When Co4Pt5 (I4/mmm, #139) is calculated with PET-OMat-S (machine-learned potential), the C44 is 117.8 GPa, the VRH Poisson's ratio is 0.298, the longitudinal wave speed cL in a polycrystal is 4.234 km/s, the transverse elastic wave velocity in the polycrystal is 2.270 km/s and the elastic-constant Debye temperature TD is 315.2 K.
We ran rMS-RPBEl on Ta3W2 (I4/mmm) and found that its calculated band gap is 0.00 eV.
We ran HSE06+D3 on Hf2TiSe6 (C2/m) (+1% uniaxial strain along [010], other dimensions held) and found that its mean nearest-neighbour distance is 2.600 Å, its minimum first-shell distance around Se is 2.555 Å and its maximum first-shell bond length around selenium is 2.670 Å.
When Hf2ZrPbO8 (P-42m) is calculated with r²SCAN, the CBM effective mass is 0.91 m_0.
When Y4Co3Zn (Pmm2) (-0.5% biaxial strain in the (010) plane) is calculated with r²SCAN (remark: doubtful: it relaxed to a cell whose proportions differ from the given one's by over 8%), the D(E) averaged from about 0.2 eV below to about 0.2 eV above EF is 0.696 states/eV per atom, the degree of spin polarisation around EF is -24.37 %, the largest single-site spin moment (m_max) is 1.576 Bohr magnetons, the energy relative to the unstrained structure is 0.301 meV atom⁻¹ and the direction-averaged in-plane stress σip (positive for tension) is -0.475 GPa.
When iron antimonate (FeSbO4) (I41md, #109) is calculated with HSE06, the formation energy per atom is -1.56 eV atom⁻¹.
We ran r²SCAN on ordered Cd0.625Hg0.375S (P3m1, #156) (+1.6% biaxial strain in the (11-20) plane, other dimensions held) and found that its CBM effective mass is 0.09 m_0.
We ran PBEsol on Pt2NiSi3 (R3m, #160) and found that its D(E) averaged from about 0.2 eV below to about 0.2 eV above EF is 0.395 states/eV per atom.
We ran HSEsol on YIrGe2 (Cmcm, #63) (at 9 GPa) and found that its D(E) averaged from about 0.2 eV below to about 0.2 eV above EF is 0.327 states/eV per atom.
When Sb2Al3PAs4 (Imm2, #44) is calculated with PBEsol, the D(E) averaged from about 0.2 eV below to about 0.2 eV above EF is 0.367 states/eV per atom.
We ran HSEsol on Pd2NiSi4 (R-3m, #166) and found that its D(E) averaged from about 0.2 eV below to about 0.2 eV above EF is 0.267 states/eV per atom.
When CuAu-ordered CuInS2 (P-4m2) (-1.6% biaxial strain in the (001) plane) is calculated with rMS-RPBEl, the energy relative to the unstrained structure is 3.972 meV atom⁻¹ and the direction-averaged in-plane stress σip (positive for tension) is -1.614 GPa.